First-principles data

- lanthanum(III) oxide [P6/mmm]: PBE+D3 (remark: doubtful: it includes the strain energy of another functional's geometry) formation energy -3.11 eV per atom [experiment: La2O3 (hexagonal, P-3m1): formation enthalpy -428.7 kcal/mol (298.15 K)]
- Sn5Ge3Si4 [P3m1]: DFT-PBEsol formation energy 0.13 eV per atom
- Tb2Co14Al3 [R-3m]: DFT-PBE formation energy -0.20 eV per atom
- anatase HfO2 [I41/amd]: WC formation energy -3.52 eV per atom [experiment: HfO2 (monoclinic, P21/c): formation enthalpy -1113 kJ/mol (298 K)]
- ZrSi5N8 [I-4]: DFT (LDA) formation energy -1.34 eV per atom
- In4P2AsSb [Pm]: PET-OMat-S (machine-learned potential) formation energy -0.16 eV per atom
- SnGe2Se3 [Cm]: MACE-MPA-0 (machine-learned potential) formation energy -0.28 eV per atom
- TaVO5 [P21/m]: DFT-PBEsol formation energy -2.59 eV per atom
- NbPt3SSe7 [Pm]: optB88-vdW (remark: doubtful: it includes the strain energy of another functional's geometry) formation energy -0.44 eV per atom
- Cu6AsPO8 [P23]: SevenNet-0 (machine-learned potential) formation energy -0.88 eV per atom
- CuZn2O3 [P3m1]: SevenNet-0 (machine-learned potential) formation energy -1.11 eV per atom
- HgTiNSb [P3m1]: DFT-PBE formation energy 0.18 eV per atom